r²SCAN run on NbVAs₂ in Pnma finished: Nb-site Vzz = -2.48 ×10²¹ V/m², EFG asymmetry parameter η at the Nb site = 0.39, magnitude of CQ(Nb) = 19.2 MHz, highest pure quadrupole resonance frequency of niobium = 3.16 MHz, V-site Vzz = -2.33 ×10²¹ V/m², EFG asymmetry parameter η at the V site = 0.14
r²SCAN run on Bi₄Pd₆O₁₉ in I23 finished: bare conduction-electron plasma energy Ep = 1.12 eV, lowest plasmon energy ħω_pl = 9.68 eV, αs (opaque sample) = 67 %, visible light transmittance of a 10 nm film = 43 %, mean interband ε″ (800–2500 nm) = 4.5
r²SCAN+U+rVV10 run on TlGeVCl₆ in P312 finished: mh (∥ ab) = 2.5 m0, mh* along c = 2.8 m0
r²SCAN+rVV10 shifted to the HSE06 gap run on AuAlSe2 in I-42m finished: long-wavelength refractive index = 2.62, high-frequency dielectric constant = 6.84, optical constant n at 589 nm = 2.83, long-wavelength birefringence = 0.059, birefringence at a wavelength of 589 nm = 0.001, Abbe number = 8.8